[PBEsol] Ir4Ti4Zr5 (110) surface (I4/m, no. 87), 22.4 Å film: density of states within about 0.2 eV of the Fermi level = 1.056 states/eV per atom
[PBEsol] CaCu4Mg2 (I4/mmm, no. 139): density of states within about 0.2 eV of the Fermi level = 0.341 states/eV per atom
[MS-B86bl] YIr2O6 (P-31m), (11-20) surface, 10.4 Å film (remark: not the ground state): density of states within about 0.2 eV of the Fermi level = 0.349 states/eV per atom, spin polarisation near the Fermi level = -8.48 %
[HSE06] Mo4Ta5 (100) surface (I4/mmm, no. 139), 19.3 Å film: density of states within about 0.2 eV of the Fermi level = 0.605 states/eV per atom
[HSE06] MgGa2 (I4/mmm), (110) surface, 8.6 Å film: density of states within about 0.2 eV of the Fermi level = 0.348 states/eV per atom
[HSEsol] CoY2Zn (110) surface (P4/mmm, no. 123), 9.6 Å film: density of states within about 0.2 eV of the Fermi level = 0.564 states/eV per atom, spin polarisation near the Fermi level = -1.93 %, largest spin moment on one atom = 1.723 μB
[HSE06] Ba2Sr4Bi3O2 (I4/mmm), (101) surface, 9.9 Å film: density of states within about 0.2 eV of the Fermi level = 0.614 states/eV per atom
[TM] IrMgSc2 (P4/mmm, no. 123): density of states within about 0.2 eV of the Fermi level = 0.602 states/eV per atom
[vdW-DF-C09] Au2LaNi (001) surface (Cmcm, no. 63), 7.5 Å film: density of states within about 0.2 eV of the Fermi level = 0.625 states/eV per atom
[HSE06+D3(BJ)] Hf2S4Se2Ta (C2/m, no. 12), isolated sheet, 3 layers: density of states within about 0.2 eV of the Fermi level = 0.263 states/eV per atom
[HSE12s] Ga4MgYb (P-6m2, no. 187): density of states within about 0.2 eV of the Fermi level = 0.167 states/eV per atom
[r²SCAN] CoIr (001) surface (Pnma, no. 62), 10.3 Å film: density of states within about 0.2 eV of the Fermi level = 0.992 states/eV per atom, spin polarisation near the Fermi level = -10.72 %, largest spin moment on one atom = 2.190 μB
[HSE06] MgPd2Zr (110) surface (P4/mmm, no. 123), 6.8 Å film: density of states within about 0.2 eV of the Fermi level = 0.394 states/eV per atom
[LDA] S4SnV (P2/c, no. 13), isolated sheet, 1 layer: density of states within about 0.2 eV of the Fermi level = 0.341 states/eV per atom, largest spin moment on one atom = 0.940 μB
[r²SCAN] V3GaC (Cmcm): density of states within about 0.2 eV of the Fermi level = 0.576 states/eV per atom
[HSE06] Ge2Ni2Sc (100) surface (I4/mmm, no. 139), 5.8 Å film: density of states within about 0.2 eV of the Fermi level = 0.382 states/eV per atom
[HSE06] LaZnGa3 (P21/m): density of states within about 0.2 eV of the Fermi level = 0.265 states/eV per atom
[rev-vdW-DF2] rock-salt AgF (Fm-3m), (001) surface, 7.3 Å film: density of states within about 0.2 eV of the Fermi level = 0.238 states/eV per atom
[PBEsol] IrZr (Cmcm, no. 63): density of states within about 0.2 eV of the Fermi level = 0.382 states/eV per atom
[WC] Fe8Mn (I4/mmm, no. 139): density of states within about 0.2 eV of the Fermi level = 1.020 states/eV per atom, spin polarisation near the Fermi level = 43.10 %, largest spin moment on one atom = 2.075 μB
[LDA] InGeTe2 (R-3m): density of states within about 0.2 eV of the Fermi level = 0.426 states/eV per atom, mean Fermi velocity = 7.396 10⁵ m/s
[PBEsol] AlGaLaPd (11-20) surface (R3m, no. 160), 8.5 Å film: density of states within about 0.2 eV of the Fermi level = 0.831 states/eV per atom
[HSE06] MoRh4 (110) surface (I4/m, no. 87), 12.8 Å film: density of states within about 0.2 eV of the Fermi level = 0.781 states/eV per atom
[LDA (VWN)] ScAg8 (I4/mmm), (110) surface, 12.2 Å film: density of states within about 0.2 eV of the Fermi level = 0.497 states/eV per atom